Simulation summary

Task: estimate the r2SCAN+rVV10 result for Tl2ScGaI6 (R3).
Answer: electrons per atom (filled shells, Tl 6s) 2.0, band centre from the valence band top (filled shells, Tl 6s) -4.40 eV, electrons per atom (filled shells, Tl 6p) 0.9, electrons per atom (filled shells, Sc 3d) 1.6, electrons per atom (filled shells, Ga 4s) 1.9 and band centre from the valence band top (filled shells, Ga 4s) -3.40 eV

Task: estimate the r2SCAN+rVV10 result for NaSbPo2 (C2/c, monoclinic).
Answer: electrons per atom (filled shells, Sb 5s) 1.9, band centre from the Fermi level (filled shells, Sb 5s) -8.85 eV, electrons per atom (filled shells, Sb 5p) 2.9, band centre from the Fermi level (filled shells, Sb 5p) -3.13 eV, electrons per atom (filled shells, Po 6p) 4.5 and band centre from the Fermi level (filled shells, Po 6p) -1.97 eV

Task: estimate the r2SCAN meta-GGA result for AgBF4 (silver tetrafluoroborate) (Pnma, orthorhombic).
Answer: electrons per atom (filled shells, Ag 4d) 10, band centre from the valence band top (filled shells, Ag 4d) -0.36 eV, electrons per atom (filled shells, B 2p) 0.8, band centre from the valence band top (filled shells, B 2p) -6.62 eV, electrons per atom (filled shells, F 2p) 5.5 and band centre from the valence band top (filled shells, F 2p) -4.44 eV

Task: estimate the r2SCAN+rVV10 result for C15H14F2N2O (P21212).
Answer: electrons per atom (filled shells, C 2p) 2.7, band centre from the valence band top (filled shells, C 2p) -4.80 eV, electrons per atom (filled shells, H 1s) 0.7, band centre from the valence band top (filled shells, H 1s) -5.83 eV, electrons per atom (filled shells, O 2p) 4.8 and band centre from the valence band top (filled shells, O 2p) -2.82 eV

Task: estimate the r2SCAN meta-GGA result for AlAu4 (P213, cubic).
Answer: electrons per atom (filled shells, Au 5d) 9.7, band centre from the Fermi level (filled shells, Au 5d) -4.71 eV, electrons per atom (filled shells, Al 3p) 2.6 and band centre from the Fermi level (filled shells, Al 3p) -4.36 eV

Task: estimate the r2SCAN meta-GGA result for RuCoZrSc (F-43m, cubic).
Answer: electrons per atom (filled shells, Sc 3d) 1.9, band centre from the Fermi level (filled shells, Sc 3d) -2.14 eV, electrons per atom (filled shells, Zr 4d) 3.1, band centre from the Fermi level (filled shells, Zr 4d) -2.42 eV, electrons per atom (filled shells, Co 3d) 7.8 and band centre from the Fermi level (filled shells, Co 3d) -1.97 eV

Q: What does r2SCAN meta-GGA give for Co3IrSb12 (R-3)?
A: The electrons per atom (filled shells, Co 3d) is 8.0, the band centre from the valence band top (filled shells, Co 3d) is -1.91 eV, the electrons per atom (filled shells, Ir 5d) is 8.2, the band centre from the valence band top (filled shells, Ir 5d) is -3.25 eV, the electrons per atom (filled shells, Sb 5s) is 1.7 and the band centre from the valence band top (filled shells, Sb 5s) is -9.52 eV.

Task: estimate the r2SCAN meta-GGA result for ZnRh5Sc2Ge2 (P4/mbm, tetragonal).
Answer: electrons per atom (filled shells, Ge 4s) 1.3, band centre from the Fermi level (filled shells, Ge 4s) -10.22 eV, electrons per atom (filled shells, Ge 4p) 2.8 and band centre from the Fermi level (filled shells, Ge 4p) -4.53 eV